Ga$_4$Ni$_3$CoIr$_4$Fe$_2$Zr$_2$ (Fmm2) was studied in r2SCAN (remark: doubtful: it includes the strain energy of another functional's geometry), where its formation energy equals -0.48 eV per atom.

TaNbCo3Cu (R3m) was studied in HSE06 (remark: doubtful: a missing or small moment may come from starting with too little spin, or none), where its formation energy equals 0.35 eV per atom.

delafossite PdCoO2 (R-3m) was studied in LDA, where its near-Fermi-level density of states (DOS, window half-width ≈ 0.2 eV) equals 0.231 states/eV per atom and its avg. Fermi velocity v$_F$ equals 3.874 10⁵ m/s.

CoRuLaSi$_2$ (I-4m2) was studied in PET-OMat-S (machine-learned potential), where its softest optical mode frequency at q = 0 (negative if unstable) equals 130.9 1/cm.

Within r2SCAN, tungsten (W) (Fd-3m) (+2.25% (001) biaxial strain) is found to have a near-Fermi-level density of states (DOS, window half-width ≈ 0.2 eV) of 1.170 states/eV per atom, an E$_{strain}$ of 6.396 meV/atom and an average in-plane stress (tensile positive) of 3.471 GPa.

Within LAK, Al$_2$Ti$_5$C$_3$ (R-3m) (remark: doubtful) is found to have a near-Fermi-level density of states (DOS, window half-width ≈ 0.2 eV) of 0.283 states/eV per atom.

Within PBEsol, BiSnNa (P6$_3$mc) is found to have a near-Fermi-level density of states (DOS, window half-width ≈ 0.2 eV) of 0.133 states/eV per atom.

Cu2Al4AsPSe4 (C222) was studied in r2SCAN, where its unit cell dimension a equals 5.548 Å, its cell length b equals 16.84 Å, its unit-cell edge length c equals 5.549 Å, its density ρ equals 4.207 g/cm^3 and its nearest-neighbor distance averaged over all atoms equals 2.396 Å.

CaSr$_2$Cl$_6$ (C2/m) was studied in PBEsol, where its orientationally averaged effective hole mass (harmonic average) equals 2.324 mₑ, its arithmetic mean of the Voigt and Reuss shear moduli equals 8.28 GPa, its Hill-averaged Young's modulus equals 21.25 GPa, its 50th-percentile optical transition energy equals 8.910 eV and its VRH Poisson's ratio equals 0.283.

Ru2Si (P63/mmc) was studied in revTPSS, where its near-Fermi-level density of states (DOS, window half-width ≈ 0.2 eV) equals 1.321 states/eV per atom.

Al$_5$P$_4$Sb (R3m) was studied in HSE03, where its calculated smallest valence-to-conduction band gap at the same k-point equals 1.277 eV.

W$_6$MoTa (Cmmm) was studied in HSE06, where its B$_0$ equals 309 GPa.